When LiAgSe (Cmme) is calculated with DFT-PBEsol (remark: without LO-TO splitting), the highest zone-center phonon frequency is 364 cm-1.